According to ensemble Monte Carlo (on r²SCAN's valleys corrected by HSE06, with an input set by hand), Li2MgSe2 [No. 160] (bands: hse06, direction: fastest, kelvin: 300, field: 100, length: 50, deformation: 0.5) (remark: with an input chosen by hand) has a drift velocity of electrons at 100 kV/cm of 0.96 10⁷ cm/s, a mean energy of electrons at 100 kV/cm of 0.081 eV, a mean velocity of electrons over their first 50 nm at 100 kV/cm of 0.92 10⁷ cm/s and an electron mobility along the field by Monte Carlo of 130 cm²/(V s).